[r²SCAN+rVV10//rev-vdW-DF2] reaction Rh(MeCp)(chd)* → Rh(MeCp)* + chd* on Rh(211) precovered with 11.2 H per nm², 1.78 nm² cell, chd: 1,3-cyclohexadiene (remark: the same calculation in rev-vdW-DF2 missed its lab check on clean surfaces' barriers; an adsorbate's ring lies on the surface, and has nearly left its metal; DFT didn't follow the whole path; an earlier saddle may be higher; the slab's lower magnetic state isn't used): reaction barrier measured from the adsorbed reactant = 0.90 eV
[rev-vdW-DF2] CH3CH2I* → CH3CHI* + H* on Ru(0001) precovered with 0.6 cymene nm⁻², 1.59 nm² cell, cymene: p-cymene (remark: this method missed its lab check on clean surfaces' barriers; only an estimate, as no saddle converged; further bonds break past the saddle; the top lies below the separated reactants or products): reaction barrier measured from the adsorbed reactant = 0.42 eV, E_a,rev (from separately adsorbed products) = -1.08 eV
[rev-vdW-DF2] the reaction Mo((CH3)3CN)2(N(CH3)2)2* → Mo((CH3)3CN)2(N(CH3)2)* + N(CH3)2* on Mo(321) precovered with 5.4 CH3 per nm², 1.67 nm² cell (remark: this method missed its lab check on clean surfaces' barriers; the layer rearranges into a higher form than its reference, and a lower one may exist; an adsorbed state may be short-lived; the barrier may be far too high, as the path may not begin at the reactant's lowest pose; the saddle has no imaginary mode on a rigid slab; the search may have missed a lower arrangement of the layer): reaction barrier measured from the adsorbed reactant = 0.82 eV
[optB88-vdW//rev-vdW-DF2] (CH3)2NNH2* → N(CH3)2* + NH2* on CO-precovered Ir(111) (7.8 CO/nm²), 1.03 nm² cell (remark: the same calculation in rev-vdW-DF2 missed its lab check on clean surfaces' barriers; the layer rearranges into a higher form than its reference, and a lower one may exist): reaction barrier measured from the adsorbed reactant = 0.75 eV, change in apparent activation energy relative to the clean surface, both measured from the gas phase = 1.26 eV
[RPBE//rev-vdW-DF2] AlHCl2(a) → AlHCl(a) + Cl(a) on RuAl(110)-Al/Ru: reaction barrier measured from the adsorbed reactant = 0.18 eV, TS energy vs. gas-phase reactant = -1.95 eV
[optB88-vdW//rev-vdW-DF2] formation of SiH2Cl* and Cl* from SiH2Cl2* on the Ni/Si-terminated NiSi(111) slab with PF3 preadsorbed at a surface density of 2.6 nm⁻², 1.16 nm² cell (remark: the same calculation in rev-vdW-DF2 missed its lab check on clean surfaces' barriers; the saddle is mainly another motion than the bond's breaking): reaction barrier measured from the adsorbed reactant = 0.64 eV, E_a,rev (from separately adsorbed products) = 2.06 eV, TS energy vs. gas-phase reactant = 0.15 eV
[rev-vdW-DF2] reaction Cu(dmap)2* → Cu(CH3N(CH3)CH2C(CH3)O)(dmap)* + H* on Al/Cu-terminated θ-CuAl2(101), dmap: 1-dimethylamino-2-propoxide (remark: this method missed its lab check; a bond is so stretched that an adsorbate may be little more than its pieces; the barrier may be far too high, as the path may not begin at the reactant's lowest pose; it probably has a faster way to split): reaction barrier measured from the adsorbed reactant = 1.56 eV
[rev-vdW-DF2] reaction H2* → 2 H* on Si-terminated CoSi2(111) precovered with 10.8 H per nm², 1.12 nm² cell (remark: this method missed its lab check on clean surfaces' barriers): reaction barrier measured from the adsorbed reactant = 0.94 eV, E_a,rev (from separately adsorbed products) = 1.44 eV, TS energy vs. gas-phase reactant = 0.87 eV